Computed values

PBEsol predicts that the (100) surface of BaAgGa3 (I4mm) (4.5 Å film) has a surface formation energy of 0.85 J/m^2. HSE06 predicts that the (100) surface of WP2 (Cmc21) (9.5 Å film) (remark: doubtful: it includes the strain energy of another functional's geometry) has a surface formation energy of 2.74 J/m^2. HSE06 predicts that the (10-10) surface of CaLa2ZrO6 (R-3) (6.9 Å film) has a surface formation energy of 0.99 J/m^2. HSE06 predicts that a (112̄0) slab of ZnNiBa₂ (No. 160) (4.3 Å film) (remark: doubtful: it includes the strain energy of another functional's geometry) has a surface formation energy of 0.37 J/m^2. PET-OMat-S (machine-learned potential) gives a (101̄1) slab of Y₄SeS₂ (No. 166) (10.0 Å film) a surface formation energy of 0.90 J/m^2. LDA predicts that the (10-10) surface of ZnCN2 (R-3m) (9.3 Å film) (remark: doubtful: it includes the strain energy of another functional's geometry) has a surface formation energy of 1.27 J/m^2. WC predicts that a (010) slab of La₆SbTe₃S₂ (No. 12) (19.6 Å film) (remark: doubtful: it includes the strain energy of another functional's geometry) has a surface formation energy of 0.98 J/m^2. PBEsol predicts that the (0001) surface of Fe2Ni7 (P-31m) (6.0 Å film) has a surface formation energy of 2.20 J/m^2. PET-OMat-S (machine-learned potential) gives a (100) slab of Ti₃B₄ (No. 71) (4.5 Å film) a surface formation energy of 3.38 J/m^2. optB88-vdW predicts that a (110) slab of L21 Ru₂TiSi (10.5 Å film) (remark: doubtful: it includes the strain energy of another functional's geometry) has a surface formation energy of 2.58 J/m^2. r²SCAN predicts that a (001) slab of CsF₂ (No. 139) (7.1 Å film) has a surface formation energy of 0.25 J/m^2. PBEsol gives the (001) surface of NbNi3 (Pmmn) (13.5 Å film) a surface formation energy of 2.74 J/m^2. vdW-DF3-opt1 gives the (110) surface of VW2Si6 (I4/mmm) (4.5 Å film) (remark: doubtful: it includes the strain energy of another functional's geometry) a surface formation energy of 2.42 J/m^2. PET-MAD-S 1.6 (machine-learned potential) predicts that a (100) slab of Hg₅S₂Se₂Te (No. 119) (8.7 Å film) has a surface formation energy of 0.19 J/m^2. PET-OMat-S (machine-learned potential) gives the (001) surface of Pb2SSe (P4/nmm) (12.3 Å film) a surface formation energy of 0.12 J/m^2. LDA predicts that a (110) slab of GaCoZr₂ (No. 11) (9.1 Å film) (remark: doubtful: it includes the strain energy of another functional's geometry) has a surface formation energy of 2.28 J/m^2. r2SCAN+SOC predicts that a (101) slab of Al₄Pt₄Ba (No. 87) (8.2 Å film) has a surface formation energy of 1.47 J/m^2. PET-OMat-S (machine-learned potential) gives a (112̄0) slab of Ni₃CoRu₂ (No. 156) (6.5 Å film) a surface formation energy of 2.46 J/m^2. r²SCAN gives a (100) slab of Tl₂RbF₇ (No. 65) (3.4 Å film) a surface formation energy of 0.45 J/m^2. HSE06 predicts that a (0001) slab of Co₉MoTa₂ (No. 164) (18.6 Å film) (remark: doubtful: it includes the strain energy of another functional's geometry) has a surface formation energy of 3.00 J/m^2. PBEsol+D3(BJ) gives a (010) slab of Bi₅Sb₇ (No. 8) (13.2 Å film) (remark: doubtful: it includes the strain energy of another functional's geometry) a surface formation energy of 0.79 J/m^2. PET-OMat-S (machine-learned potential) predicts that the (10-10) surface of LaNiIn (P-62m) (6.4 Å film) has a surface formation energy of 0.92 J/m^2. HSE06 predicts that a (100) slab of Be₂SrPAs (No. 107) (7.4 Å film) (remark: doubtful: it includes the strain energy of another functional's geometry) has a surface formation energy of 0.66 J/m^2. PBEsol predicts that a (112̄0) slab of SnCdPbS₃ (No. 156) (8.1 Å film) has a surface formation energy of 0.31 J/m^2.